cubic ZrO2, under an applied pressure of 2 GPa by PBE -> lattice constant a 5.102 Å, ρ_calc 6.164 g cm⁻³, average nearest-neighbor distance ⟨dNN⟩ 2.209 Å, shortest Zr nearest-neighbour distance 2.209 Å, longest Zr–neighbour distance in the first coordination sphere 2.209 Å, relative volume change -0.828 % [measured: ZrO2 (cubic, Fm-3m) at ambient pressure: a = 5.11 Å, density 5.89 g/cm³ (single crystal, synthetic gem cubic zirconia)]
Rb3Na2Br5 in I4/mmm by PBE -> lattice constant a 4.773 Å, c lattice constant 33.13 Å, ρ_calc 3.088 g cm⁻³, average nearest-neighbor distance ⟨dNN⟩ 3.222 Å, shortest Na nearest-neighbour distance 3.108 Å, longest Na–neighbour distance in the first coordination sphere 3.375 Å